Simulation summary

Q: What does PBEsol on HSE06 geometries give for an O vacancy (charge 0; 1.1 Å into the amorphous HfO2 from the interface; nearest its centre are Hf at 1.9 Å, Hf at 2.1 Å and Hf at 2.2 Å) in a stack of amorphous InGa3Zn2O8 capped with amorphous HfO2 (remark: atoms' shifts narrowly missed their lab check; one small model of the interface)?
A: The change in initial-state Hf 4f binding energy caused by the defect at one atom 1.9 Å from its centre is 0.26 eV, the change in initial-state Hf 4f binding energy caused by the defect at one atom 2.1 Å from its centre is -0.03 eV, the change in initial-state Hf 4f binding energy caused by the defect at one atom 2.2 Å from its centre is 0.16 eV, the change in initial-state O 1s binding energy caused by the defect at one atom 2.4 Å from its centre is 0.41 eV, the change in initial-state O 1s binding energy caused by the defect at one atom 2.5 Å from its centre is 0.37 eV and the defect-induced initial-state O 1s binding-energy shift averaged over 2 atoms 2.8 Å from the defect center is 0.26 eV.

Task: estimate the PBEsol on HSE06 geometries result for an O vacancy with added N (charge +1; 0.6 Å into the orthorhombic Hf0.5Zr0.5O2 from the interface; nearest its centre are N at 0.0 Å, O at 1.5 Å and Zr at 2.0 Å) in a stack of orthorhombic Hf0.5Zr0.5O2(100)/amorphous SiO2 stack (remark: atoms' shifts narrowly missed their lab check; one small model of the interface; the alloy is an ordered stand-in; includes a wider rearrangement of the stack).
Answer: change in initial-state Hf 4f binding energy caused by the defect at one atom 3.1 Å from its centre 0.19 eV and change in initial-state Zr 3d binding energy caused by the defect at one atom 3.3 Å from its centre 0.15 eV